First-principles data

With HSE06, we obtain for a two-dimensional crystal of ordered GeSe0.5Te0.5 (bilayer, parallel stacking, Se above subsurface Ge) a calculated bandgap of 0.00 eV.
Calculations on HfZrRh2Pd2Ag2 (space group Pmmm) (2 + 2 superlattice) with HSE06 yield a calculated bandgap of 0.00 eV.
With PBEsol, we obtain for Y6Ru4ZnCd (space group P4/mmm) (1:1 superlattice) a calculated bandgap of 0.00 eV.
Calculations on BaSrAu3Al4As (space group P-4m2) (2 + 2 superlattice) with HSE06 yield a calculated bandgap of 0.00 eV.
With OFR2, we obtain for neodymium oxide (space group P-3m1) (remark: doubtful) a calculated bandgap of 1.09 eV. Measurements on Nd2O3 (P-3m1) find a band gap of 4.6 eV.
Calculations on SnGeS2 (space group P21/c) (2 + 2 superlattice) with r2SCAN+rVV10 yield a calculated bandgap of 1.26 eV.
With r²SCAN, we obtain for Ni2Au (space group P-3m1) a calculated bandgap of 0.00 eV.
With PBEsol, we obtain for Fe3CuBi4Te4 (space group Pm) (remark: not the ground state) a calculated bandgap of 0.00 eV.